Simulation summary

Formula  System  Method  Remark  min. principal electrode strain for lattice matching to the film (tensile > 0) [%]  Major principal strain imposed on the electrode to fit the film (positive in tension) [%]
a shorted capacitor of wurtzite ZnO (0001) between Ti-ended TiC(111) electrodes  8 cation planes thick, rock-salt TiC strained to fit the film, single domain  r2SCAN+rVV10  not checked against measurements  5.7  5.7